DFT results

| Formula | Symmetry | Case | Theory | Result |
|---|---|---|---|---|
| Mn3 Nb2 Pt1 | R-3m | substitutional Au impurity at the Pt site (Au_Pt), 1-in-4 replacement | DFT (LDA) | electronic density of states near the Fermi level (within about 0.4 eV) 1.199 states/eV per atom |
| Mo6SnSe8 | R-3 | Sb substituting for Sn, 1 in 4 | DFT (r2SCAN) | electronic density of states near the Fermi level (within about 0.4 eV) 0.421 states/eV per atom |
| Mg1 Pt2 Sr1 Ti1 | I-4m2 | substitutional Cd impurity at the Mg site (Cd_Mg), 1-in-5 replacement | optB88-vdW | electronic density of states near the Fermi level (within about 0.4 eV) 0.918 states/eV per atom |
| β-MoGe2 | - | substitutional Nb impurity at the Mo site (Nb_Mo), 1-in-9 replacement | DFT-PBEsol | electronic density of states near the Fermi level (within about 0.4 eV) 0.288 states/eV per atom |
| Sr4Zn2AlSi5 | P-6m2 | neutral Sr interstitial, 36-atom cell | DFT-PBEsol | electronic density of states near the Fermi level (within about 0.4 eV) 0.383 states/eV per atom |
| Cr1 Se4 Sn1 Zn1 | Imma | substitutional Au impurity at the Sn site (Au_Sn), 1-in-4 replacement | DFT-PBEsol | electronic density of states near the Fermi level (within about 0.4 eV) 0.324 states/eV per atom; spin polarization near E_F 3.85 %; net magnetic moment of the simulation cell (spin only) 10.43 μB; largest atomic spin magnetic moment 2.696 μB |
| Pd6 Sb4 Sr1 | P-6m2 | - | PBEsol+SOC | electronic density of states near the Fermi level (within about 0.4 eV) 0.455 states/eV per atom |
| L12 TiRh3 | - | substitutional Mo impurity at the Ti site (Mo_Ti), 1-in-8 replacement | optPBE-vdW | electronic density of states near the Fermi level (within about 0.4 eV) 0.863 states/eV per atom |